With DFT-PBEsol, we obtain for Al₃B₃P₄As₂ (space group P3m1) a volume of 16.6 Å³/atom.